Relaxed structures from a DFT study of Cd on Ga's site at the As core of the 30° Shockley partial in GaAs (F-43m)

They can include metastable forms and reference structures, such as a clean host or a free molecule. Learned potentials proposed many of the starting structures, and made any amorphous part.

The defect in the dipole's cell (As288CdGa287, charge +1), relaxed in r2SCAN:
576
Lattice="21.4436 -19.6645 0.9696 20.3312 19.6645 -0.8532 0 0 16.0337" pbc="T T T"
As 12.492 9.407 -0.359
Ga 28.722 10.227 -0.29
As 17.194 6.134 -0.185
As 24.15 6.123 -0.154
Ga 19.512 6.939 -0.154
Ga 26.456 6.937 -0.207
As 19.483 9.392 -0.168
As 26.425 9.388 -0.215
Ga 14.826 10.213 -0.234
Ga 21.798 10.201 -0.164
As 14.853 12.675 -0.206
Ga 24.104 13.465 -0.159
As 21.912 2.853 -0.072
Ga 17.258 3.683 -0.119
Ga 24.217 3.671 -0.097
As 21.796 12.654 -0.129
Ga 17.182 13.485 -0.136
As 24.122 15.911 -0.084
Ga 15.234 0.418 0.032
Ga 22.025 0.4 0.046
As 17.25 15.943 -0.047
Ga 19.58 16.776 -0.025
As 13.002 -0.454 0.103
Ga 26.862 -2.857 0.24
Ga 12.985 -2.915 0.269
As 29.295 -6.932 0.404
Ga 10.733 -6.32 0.448
As 10.764 -3.919 0.441
As 31.642 -3.584 0.397
Ga 31.623 -6.066 0.497
As 8.39 -7.006 0.59
Ga 6.082 -2.923 0.669
As 6.121 -0.499 0.779
Ga 33.997 -2.81 0.862
Ga 3.927 0.421 0.954
As 41.219 -0.424 1.106
Ga 38.931 0.412 1.171
As 4.249 2.87 1.222
As 34.162 -0.369 1.29
Ga 6.616 3.699 1.319
As 6.64 6.162 1.375
Ga 34.491 3.746 1.509
As 34.53 6.187 1.54
Ga 8.988 6.94 1.564
Ga 11.33 10.26 1.618
As 9.641 -0.638 1.651
As 11.423 2.803 1.699
As 32.192 2.991 1.68
As 13.689 6.134 1.724
Ga 29.91 6.996 1.672
As 29.892 9.435 1.689
Ga 13.73 3.674 1.797
As 27.622 6.135 1.789
Ga 16.014 6.945 1.804
As 15.999 9.404 1.784
As 22.96 9.391 1.837
Ga 18.322 10.212 1.834
Ga 25.271 10.207 1.798
As 25.266 12.658 1.827
As 18.431 2.859 1.91
As 25.382 2.857 1.911
Ga 20.742 3.671 1.92
Ga 27.681 3.679 1.852
As 20.678 6.125 1.86
Ga 22.99 6.937 1.85
As 18.337 12.671 1.871
Ga 20.655 13.487 1.886
As 23.219 -0.418 2.049
As 30.043 -0.409 1.956
Ga 11.785 0.371 2.033
Ga 25.52 0.403 2.011
As 20.71 15.945 1.974
Ga 23.028 16.778 1.95
As 16.276 -0.412 2.106
Ga 18.573 0.408 2.067
As 18.733 -16.789 2.215
Ga 21.048 -15.96 2.182
As 21.044 -3.684 2.189
Ga 16.404 -2.866 2.21
Ga 23.356 -2.87 2.194
As 21.114 -13.504 2.26
Ga 16.502 -12.67 2.316
Ga 23.437 -12.688 2.273
As 16.506 -10.22 2.336
As 23.455 -10.228 2.297
Ga 18.815 -9.406 2.294
Ga 25.779 -9.411 2.341
As 18.791 -6.952 2.273
As 25.769 -6.952 2.311
Ga 14.153 -6.154 2.344
Ga 21.104 -6.139 2.26
As 14.111 -3.701 2.294
As 28.052 -3.677 2.287
Ga 30.373 -2.821 2.324
Ga 28.095 -6.134 2.382
Ga 9.568 -2.989 2.354
Ga 32.169 0.652 2.385
As 30.452 -10.248 2.487
Ga 11.878 -9.44 2.463
As 11.86 -6.999 2.484
As 32.793 -6.928 2.536
Ga 7.233 -6.166 2.606
As 7.244 -3.722 2.655
Ga 35.134 -6.149 2.756
As 35.19 -3.691 2.845
Cd 7.514 0.448 2.786
Ga 37.544 -2.891 2.935
As 2.846 -0.422 2.979
Ga 0.561 0.416 3.04
As 37.787 -0.438 3.155
Ga 35.504 0.366 3.257
As 7.828 2.961 3.341
As 35.619 2.854 3.466
Ga 10.174 3.647 3.615
As 10.191 6.121 3.601
Ga 33.382 6.988 3.563
Ga 31.087 3.846 3.693
As 31.052 6.26 3.68
Ga 12.507 6.961 3.702
As 12.504 9.429 3.651
Ga 28.736 10.229 3.711
As 14.921 2.858 3.845
As 28.843 2.86 3.844
As 17.186 6.126 3.825
Ga 26.464 6.949 3.798
As 19.485 9.393 3.841
As 26.431 9.401 3.792
Ga 14.832 10.231 3.776
Ga 21.802 10.207 3.845
As 14.849 12.692 3.806
Ga 24.123 13.482 3.847
As 21.916 2.855 3.934
Ga 17.246 3.671 3.894
Ga 24.219 3.671 3.909
As 24.158 6.126 3.852
Ga 19.506 6.937 3.856
As 21.81 12.664 3.879
Ga 17.178 13.492 3.878
As 24.171 15.937 3.928
Ga 22.06 0.403 4.043
Ga 28.915 0.379 3.981
As 17.234 15.948 3.974
Ga 19.561 16.777 3.99
As 19.766 -0.416 4.062
As 26.628 -0.421 4.058
Ga 15.048 0.412 4.08
As 22.193 -16.785 4.182
Ga 17.58 -15.964 4.234
Ga 24.529 -15.964 4.193
As 17.576 -3.689 4.211
As 24.532 -3.688 4.221
Ga 19.878 -2.869 4.184
As 12.727 -0.433 4.179
As 17.645 -13.506 4.304
As 24.594 -13.503 4.279
Ga 19.956 -12.685 4.27
Ga 26.925 -12.679 4.344
As 19.971 -10.226 4.296
Ga 15.352 -9.411 4.35
Ga 22.288 -9.412 4.296
As 15.328 -6.963 4.333
As 22.269 -6.955 4.273
Ga 17.632 -6.142 4.277
Ga 24.59 -6.143 4.3
Ga 12.931 -2.88 4.287
Ga 26.851 -2.866 4.256
As 13.052 -10.242 4.435
As 26.953 -10.215 4.36
As 29.3 -6.928 4.412
As 31.66 -3.582 4.402
Ga 29.289 -9.402 4.466
Ga 10.667 -6.131 4.472
Ga 31.63 -6.065 4.503
As 10.625 -3.653 4.467
As 8.38 -6.988 4.59
Ga 6.149 -2.889 4.735
Ga 34.039 -2.847 4.856
As 6.333 -0.454 4.924
Ga 32.253 0.647 4.868
Ga 4.067 0.409 4.988
As 41.154 -0.422 5.134
Ga 38.865 0.415 5.21
As 4.26 2.877 5.221
As 34.377 -0.434 5.285
Ga 6.606 3.733 5.294
As 6.641 6.183 5.402
Ga 34.513 3.75 5.486
As 34.539 6.189 5.546
As 32.229 2.972 5.643
Ga 8.991 6.945 5.566
Ga 11.33 10.264 5.629
As 11.381 2.803 5.713
As 13.678 6.12 5.735
Ga 29.905 7.005 5.708
As 29.89 9.442 5.706
Ga 13.717 3.654 5.817
Ga 27.672 3.683 5.83
As 27.617 6.139 5.797
Ga 16.006 6.937 5.814
As 15.996 9.397 5.79
As 22.958 9.388 5.845
Ga 18.321 10.207 5.842
Ga 25.267 10.197 5.808
As 25.256 12.647 5.841
As 18.435 2.858 5.915
As 25.376 2.856 5.92
Ga 20.746 3.671 5.927
As 20.679 6.124 5.866
Ga 22.991 6.934 5.855
As 18.339 12.666 5.876
Ga 20.658 13.485 5.891
Ga 23.026 16.782 5.946
As 30.242 -0.353 5.951
Ga 18.59 0.408 6.038
Ga 25.484 0.402 6.049
As 20.712 15.943 5.974
As 16.299 -0.42 6.052
As 23.193 -0.421 6.075
As 18.719 -16.787 6.227
Ga 21.037 -15.957 6.191
As 21.041 -3.686 6.203
Ga 16.407 -2.872 6.202
Ga 23.352 -2.873 6.206
Ga 11.607 0.395 6.25
As 21.109 -13.5 6.269
Ga 16.508 -12.667 6.321
Ga 23.432 -12.68 6.279
As 16.508 -10.218 6.347
As 23.456 -10.221 6.305
Ga 18.817 -9.406 6.304
As 18.79 -6.952 6.286
As 25.778 -6.942 6.319
Ga 14.16 -6.161 6.338
Ga 21.103 -6.141 6.271
As 14.115 -3.709 6.271
As 28.076 -3.657 6.292
Ga 30.403 -2.786 6.323
Ga 11.877 -9.442 6.435
Ga 25.781 -9.402 6.352
As 11.863 -7.001 6.421
Ga 28.107 -6.119 6.389
As 30.454 -10.245 6.498
As 32.79 -6.926 6.549
Ga 7.23 -6.217 6.625
Ga 9.518 -2.996 6.599
As 7.225 -3.782 6.709
Ga 35.129 -6.146 6.778
As 35.174 -3.687 6.882
As 2.831 -0.415 6.945
Ga 37.523 -2.878 6.956
Ga 0.557 0.425 7.016
Ga 7.301 0.427 6.983
As 9.493 -0.603 7.244
As 37.704 -0.418 7.209
Ga 35.407 0.441 7.344
As 7.747 2.852 7.312
As 35.601 2.899 7.486
Ga 10.138 3.601 7.637
As 10.152 6.085 7.611
Ga 33.375 6.991 7.567
Ga 31.089 3.726 7.678
As 31.072 6.177 7.676
Ga 12.485 6.934 7.71
As 12.492 9.409 7.659
Ga 28.725 10.219 7.724
As 28.815 2.884 7.842
As 17.194 6.134 7.833
Ga 26.457 6.936 7.809
As 26.426 9.387 7.802
Ga 14.826 10.214 7.783
As 14.852 12.676 7.812
Ga 29.001 0.439 7.915
As 14.946 2.855 7.851
As 21.912 2.852 7.944
Ga 17.257 3.681 7.899
Ga 24.217 3.67 7.919
As 24.15 6.123 7.862
Ga 19.512 6.941 7.864
As 19.486 9.396 7.85
Ga 21.802 10.207 7.854
As 21.804 12.663 7.889
Ga 17.182 13.485 7.881
Ga 24.114 13.478 7.858
As 24.136 15.933 7.936
As 26.7 -0.409 8.034
As 17.247 15.943 7.972
Ga 19.576 16.776 7.995
As 12.958 -0.454 8.136
As 19.724 -0.416 8.077
Ga 15.205 0.414 8.059
Ga 22.025 0.399 8.061
As 22.192 -16.78 8.183
Ga 17.58 -15.959 8.249
Ga 24.528 -15.953 8.187
As 17.561 -3.686 8.22
As 24.542 -3.682 8.227
Ga 19.866 -2.868 8.192
As 17.644 -13.502 8.315
As 24.592 -13.495 8.284
Ga 19.956 -12.683 8.28
As 19.974 -10.226 8.305
Ga 22.291 -9.411 8.306
As 15.315 -6.961 8.343
As 22.276 -6.953 8.281
Ga 17.621 -6.141 8.286
Ga 24.595 -6.138 8.307
Ga 12.984 -2.915 8.289
Ga 26.863 -2.858 8.257
Ga 26.921 -12.669 8.361
As 13.032 -10.225 8.439
As 26.95 -10.209 8.375
Ga 15.341 -9.413 8.358
As 29.295 -6.929 8.424
As 31.642 -3.584 8.415
Ga 29.287 -9.403 8.476
Ga 10.73 -6.303 8.471
Ga 31.624 -6.065 8.516
As 10.753 -3.893 8.467
As 8.394 -7.014 8.603
Ga 6.102 -2.901 8.729
Ga 33.997 -2.809 8.879
As 6.131 -0.432 8.92
Ga 3.895 0.442 9.001
As 41.204 -0.424 9.134
Ga 38.92 0.414 9.192
As 4.22 2.886 9.234
As 34.161 -0.368 9.305
Ga 6.585 3.689 9.305
As 6.636 6.149 9.403
Ga 34.491 3.745 9.524
As 34.53 6.186 9.554
Ga 8.982 6.931 9.582
Ga 11.327 10.253 9.637
As 11.424 2.81 9.702
As 32.191 2.992 9.696
As 13.686 6.131 9.739
Ga 29.911 6.991 9.687
As 29.895 9.427 9.703
As 9.576 -0.622 9.773
Ga 13.739 3.673 9.815
As 27.623 6.133 9.805
Ga 16.013 6.944 9.822
As 15.997 9.402 9.801
Ga 25.27 10.2 9.815
As 25.262 12.652 9.844
As 18.432 2.857 9.926
As 25.382 2.856 9.927
Ga 20.743 3.67 9.937
Ga 27.681 3.677 9.868
As 20.677 6.124 9.876
Ga 22.99 6.935 9.867
As 22.959 9.389 9.854
Ga 18.321 10.211 9.851
As 18.337 12.67 9.888
Ga 20.656 13.486 9.904
As 30.042 -0.409 9.973
Ga 25.521 0.403 10.026
As 20.708 15.944 9.991
Ga 23.025 16.775 9.97
As 16.277 -0.416 10.116
As 23.221 -0.418 10.063
Ga 11.762 0.394 10.077
Ga 18.574 0.407 10.079
As 18.729 -16.788 10.234
Ga 21.043 -15.956 10.199
As 21.045 -3.685 10.205
Ga 16.409 -2.87 10.225
Ga 23.357 -2.87 10.21
As 21.109 -13.5 10.279
Ga 16.502 -12.671 10.332
Ga 23.431 -12.684 10.291
As 23.453 -10.225 10.316
Ga 18.816 -9.407 10.31
As 18.792 -6.954 10.288
As 25.767 -6.948 10.332
Ga 21.105 -6.14 10.276
As 14.117 -3.707 10.307
As 28.052 -3.676 10.305
Ga 30.373 -2.821 10.342
As 16.506 -10.221 10.351
Ga 25.776 -9.405 10.366
Ga 14.159 -6.16 10.358
Ga 28.095 -6.133 10.402
Ga 9.557 -3.013 10.403
Ga 32.168 0.653 10.402
As 30.449 -10.256 10.507
Ga 11.88 -9.447 10.474
As 11.866 -7.006 10.493
As 32.791 -6.934 10.555
Ga 7.236 -6.207 10.621
As 7.252 -3.764 10.675
Ga 35.131 -6.153 10.774
Ga 7.495 0.412 10.78
As 35.186 -3.693 10.863
Ga 37.539 -2.893 10.952
As 2.821 -0.425 11.007
Ga 0.541 0.422 11.066
As 37.778 -0.439 11.174
Ga 35.497 0.366 11.277
As 7.797 2.827 11.299
As 35.616 2.854 11.484
Ga 10.173 3.584 11.635
As 10.163 6.071 11.618
Ga 33.383 6.984 11.578
Ga 31.086 3.846 11.71
As 31.052 6.259 11.697
Ga 12.49 6.929 11.719
As 12.492 9.405 11.668
Ga 28.74 10.214 11.726
As 17.187 6.126 11.842
Ga 26.464 6.946 11.814
As 26.432 9.396 11.808
Ga 14.822 10.217 11.793
As 14.842 12.681 11.822
As 14.926 2.854 11.861
As 28.842 2.86 11.861
Ga 17.25 3.67 11.91
Ga 24.219 3.67 11.926
As 24.158 6.124 11.868
Ga 19.507 6.938 11.873
As 19.486 9.394 11.857
Ga 21.804 10.209 11.862
As 21.815 12.667 11.896
Ga 17.173 13.485 11.894
Ga 24.13 13.486 11.867
As 24.182 15.945 11.942
Ga 28.914 0.38 11.998
As 21.917 2.854 11.95
As 17.229 15.943 11.99
Ga 19.555 16.773 12.006
As 19.771 -0.418 12.072
As 26.627 -0.42 12.075
Ga 15.062 0.408 12.091
Ga 22.063 0.403 12.056
As 22.185 -16.782 12.201
Ga 24.519 -15.956 12.216
As 17.579 -3.691 12.226
As 24.531 -3.685 12.239
Ga 19.88 -2.87 12.199
As 12.745 -0.441 12.189
Ga 17.577 -15.963 12.252
As 17.642 -13.505 12.323
As 24.588 -13.499 12.299
Ga 19.953 -12.683 12.289
As 19.968 -10.226 12.315
Ga 22.286 -9.411 12.315
As 15.331 -6.966 12.349
As 22.268 -6.954 12.292
Ga 17.634 -6.144 12.293
Ga 24.587 -6.139 12.319
Ga 12.943 -2.891 12.3
Ga 26.85 -2.865 12.274
Ga 26.923 -12.687 12.368
As 13.054 -10.247 12.447
As 26.952 -10.222 12.38
Ga 15.353 -9.415 12.366
As 29.298 -6.932 12.431
As 31.658 -3.584 12.419
Ga 29.287 -9.407 12.485
Ga 10.677 -6.156 12.484
Ga 31.628 -6.068 12.521
As 10.644 -3.683 12.485
As 8.389 -7.008 12.605
Ga 6.174 -2.907 12.726
As 6.418 -0.445 12.829
Ga 34.036 -2.848 12.874
Ga 32.251 0.648 12.886
Ga 4.094 0.409 12.967
As 41.137 -0.426 13.151
Ga 38.853 0.416 13.23
As 4.256 2.868 13.235
As 34.373 -0.435 13.304
Ga 6.611 3.665 13.314
As 6.65 6.133 13.401
Ga 34.511 3.752 13.505
As 34.537 6.191 13.565
Ga 8.99 6.925 13.587
Ga 11.326 10.254 13.645
As 11.389 2.784 13.735
As 32.228 2.972 13.661
Ga 29.904 7.004 13.728
As 29.89 9.44 13.728
Ga 13.721 3.649 13.832
Ga 27.672 3.683 13.847
As 13.675 6.114 13.753
As 27.617 6.138 13.814
Ga 16.005 6.934 13.83
As 15.994 9.394 13.806
Ga 25.267 10.194 13.823
As 18.438 2.858 13.932
As 25.375 2.856 13.937
Ga 20.747 3.671 13.943
As 20.679 6.124 13.882
Ga 22.991 6.933 13.871
As 22.957 9.385 13.862
Ga 18.319 10.205 13.858
As 25.256 12.641 13.858
As 18.338 12.663 13.892
Ga 20.657 13.483 13.906
As 30.24 -0.353 13.968
Ga 18.603 0.408 14.05
As 20.712 15.941 13.986
Ga 23.028 16.779 13.96
As 16.317 -0.421 14.06
As 23.191 -0.42 14.092
Ga 25.482 0.402 14.066
As 18.717 -16.787 14.245
Ga 21.035 -15.956 14.213
As 21.04 -3.685 14.221
Ga 16.412 -2.874 14.218
Ga 23.351 -2.871 14.224
As 21.106 -13.5 14.288
Ga 16.507 -12.667 14.34
Ga 23.428 -12.681 14.302
As 23.455 -10.222 14.323
Ga 18.815 -9.405 14.323
As 18.789 -6.952 14.305
As 25.776 -6.942 14.336
Ga 21.101 -6.14 14.289
As 14.123 -3.713 14.287
As 28.075 -3.657 14.308
Ga 30.402 -2.785 14.34
Ga 11.64 0.374 14.255
As 16.506 -10.217 14.366
Ga 25.78 -9.402 14.368
As 11.87 -7.017 14.435
Ga 14.163 -6.165 14.353
Ga 28.106 -6.119 14.406
As 30.451 -10.26 14.513
Ga 11.881 -9.454 14.45
As 32.788 -6.933 14.565
Ga 7.233 -6.23 14.632
Ga 9.534 -3.031 14.602
As 7.234 -3.801 14.706
Ga 35.127 -6.151 14.794
As 35.173 -3.691 14.899
As 2.847 -0.418 14.93
Ga 37.521 -2.881 14.973
Ga 0.567 0.422 15.013
Ga 7.357 0.404 14.958
As 9.545 -0.641 15.196
As 37.7 -0.42 15.229
As 7.764 2.83 15.342
Ga 35.404 0.442 15.363
As 35.6 2.899 15.504
As 10.155 6.075 15.631
Ga 33.374 6.993 15.587
Ga 10.152 3.588 15.665
Ga 31.088 3.727 15.697
As 31.072 6.179 15.696
Ga 12.485 6.932 15.729
Ga 28.999 0.44 15.933
As 14.948 2.856 15.869
As 28.815 2.884 15.859
As 19.724 -0.414 16.096
As 26.699 -0.408 16.052
As 22.199 -16.784 16.199
Ga 24.54 -15.966 16.221
As 17.56 -3.684 16.24
As 24.541 -3.681 16.245
Ga 19.865 -2.867 16.21
Ga 17.579 -15.959 16.268
As 17.643 -13.502 16.334
As 24.596 -13.504 16.299
Ga 19.955 -12.683 16.3
As 19.973 -10.226 16.323
Ga 22.29 -9.41 16.324
As 22.274 -6.953 16.299
Ga 17.619 -6.139 16.305
Ga 24.595 -6.138 16.324
Ga 26.927 -12.685 16.363
As 26.953 -10.221 16.38
Ga 15.339 -9.411 16.377
As 15.313 -6.959 16.364
As 13.03 -10.223 16.461
Ga 29.287 -9.406 16.489
